We ran r2SCAN meta-GGA on η-W$_6$Ni$_6$C and found that its NN W–C separation is 2.17 angstrom and its NN Ni–Ni separation is 2.35 angstrom.

When CuSO4·5H2O in P-1 is calculated with r2SCAN+U+rVV10, the onset of opposite-spin states below the top of the valence band is 0.22 eV and the opposite-spin CBM relative to the overall CBM is 2.70 eV.

When Sr$_2$ZnCoO$_2$S$_2$ in P3m1, No. 156 is calculated with r2SCAN meta-GGA, the CBM effective mass is 6.60 mₑ.

When TiTa$_8$ in I4/mmm, No. 139 is calculated with r2SCAN meta-GGA, the density of states at the Fermi level with spin-orbit coupling is 1.45 per eV per atom and the spin-orbit-corrected cohesive energy E$_{coh}$ is 7.17 eV atom⁻¹.

We ran r2SCAN+U on Co3(BO3)(PO4) in Cm and found that its stiffness matrix element C$_{46}$ is 1.4 GPa.

When Rb$_3$Ac$_2$BiS$_6$ in C2/m, No. 12 is calculated with r2SCAN+rVV10, the CBM effective mass is 0.75 mₑ.

We ran r2SCAN+rVV10 on BaSrPdIn in R3m, No. 160 and found that its electron occupation of the 5p subshell per indium atom is 2.7 and its occupied In 5p band centre relative to E$_F$ is -1.72 eV.

When caesium calcium bromide (CsCaBr$_3$) in I4/mcm, No. 140 is calculated with HSE06 hybrid DFT, the calculated VBM–CBM gap is 5.83 eV.

When Ba$_2$CaAl$_2$As$_4$ in C2/m, No. 12 is calculated with r2SCAN+rVV10, the stiffness matrix element C$_{46}$ is 2.9 GPa.

When LaTiTaO$_6$ in Pna2$_1$, No. 33 is calculated with r2SCAN meta-GGA, the principal EFG component V$_{zz}$ at the La site is 16.3 ×10²¹ V/m², the η$_Q$(La) is 0.15, the absolute value of the nuclear quadrupole coupling constant of lanthanum is 81.2 MHz, the highest NQR transition frequency for La is 17.4 MHz, the principal EFG component V$_{zz}$ at the Ti site is -2.07 ×10²¹ V/m² and the η$_Q$(Ti) is 0.78.

When AgPuRuO6 in C2/c is calculated with HSE06 hybrid DFT, the calculated E$_g$ (direct) is 1.35 eV.

We ran r2SCAN+rVV10 shifted to the HSE06 gap on Sr2Ca2As2O in I4/mmm and found that its n$_o$(589 nm) is 2.96 and its RI at 589 nm (along c) is 2.83.

We ran r2SCAN+rVV10 on Sr6S5 in C2/m and found that its electron occupation of the 3p subshell per sulfur atom is 5.4 and its mean energy of the filled sulfur 3p states measured from the valence band edge is -3.75 eV.

We ran r2SCAN meta-GGA on TaMoIr6 in P4/mmm and found that its principal EFG component V$_{zz}$ at the Ta site is -0.69 ×10²¹ V/m², its η$_Q$(Ta) is 0.00, its absolute value of the nuclear quadrupole coupling constant of tantalum is 52.9 MHz, its highest NQR transition frequency for Ta is 11.3 MHz, its principal EFG component V$_{zz}$ at the Mo site is 0.28 ×10²¹ V/m² and its η$_Q$(Mo) is 0.00.

When Sr$_2$CaMoO$_6$ in C2/m, No. 12 is calculated with r2SCAN meta-GGA, the E above hull is 10 meV per atom, the energy of cohesion is 5.76 eV atom⁻¹ and the ρ is 4.89 g/cm³.

We ran r2SCAN shifted to the HSE06 gap on AuGaS2 in I-42d and found that its static index of refraction (electronic only) is 2.82, its clamped-ion dielectric permittivity ε(∞) is 7.94, its optical constant n at 589 nm is 2.97, its birefringence Δn at long wavelengths is 0.051, its optical birefringence at 589 nm is 0.201 and its direct absorption edge (α = 1 μm⁻¹) is 1.08 eV.

When InNbS$_2$ in P6$_3$/mmc, No. 194 is calculated with r2SCAN meta-GGA, the absorption cross section per particle volume (C$_{abs}$/V) for a small sphere immersed in water, 400 to 700 nm is 11 μm²/μm³ and the absorption cross section per particle volume (C$_{abs}$/V) for a small sphere immersed in water, 700 to 1350 nm is 6.4 μm²/μm³.

When Co4Ta2O9 in P-3c1 is calculated with HSE06 hybrid DFT, the calculated E$_g$ (direct) is 3.91 eV and the calculated band gap including spin-orbit coupling is 3.90 eV.

When Zr5Ti in Amm2 is calculated with r2SCAN meta-GGA, the NN Zr–Ti separation is 3.11 angstrom and the NN Zr–Zr separation is 3.11 angstrom.

We ran r2SCAN meta-GGA on Y$_2$Pd$_5$Ge$_2$ in P4/mmm, No. 123 and found that its unscreened plasma energy of the conduction electrons is 3.43 eV, its minimum Drude plasma frequency over polarization directions is 3.21 eV, its first (lowest) plasmon energy is 12.87 eV, its plasmonic figure of merit −ε′/ε″ at 633 nm is 0.42, its fraction of incident sunlight absorbed by an opaque specimen is 41 % and its luminous transmittance T$_{lum}$ for a 10 nm thin film is 27 %.

When FeCoRh$_2$ in P4/mmm, No. 123 is calculated with r2SCAN meta-GGA, the ⟨q$_{Bader}$⟩(Fe) is 0.68 e, the ⟨q$_{Bader}$⟩(Co) is 0.41 e and the ⟨q$_{Bader}$⟩(Rh) is -0.55 e.

We ran r2SCAN+U on Ba2V3F12 in P-1 and found that its principal EFG component V$_{zz}$ at the Ba site is -4.90 ×10²¹ V/m², its η$_Q$(Ba) is 0.04, its absolute value of the nuclear quadrupole coupling constant of barium is 28.0 MHz and its highest NQR transition frequency for Ba is 14.0 MHz.

When Li$_3$Ce$_2$AgS$_6$ in C2/m, No. 12 is calculated with r2SCAN meta-GGA, the mean energy of the filled sulfur 3p states measured from the valence band edge is -2.51 eV.

We ran r2SCAN meta-GGA on LaRh3Sn2 in P6/mmm and found that its real relative permittivity (n² − k²) at 633 nm is -8.3 and its imaginary permittivity ε″ at 633 nm is 16.